- the gas-phase protolysis CoCl2 + H2O2 → Co(OOH)Cl + HCl: ωB97X-D3(BJ) d(Co–O) of the new bond in the first product 1.81 angstrom, first-product Mayer bond order for the newly created Co–O bond 1.10, Hirshfeld atomic charge of cobalt in product 1 0.46 e, H-Cl bond length in the second product (bond formed by the reaction) 1.28 angstrom, Mayer's bond order for the new hydrogen-chlorine bond in the second-listed product 0.99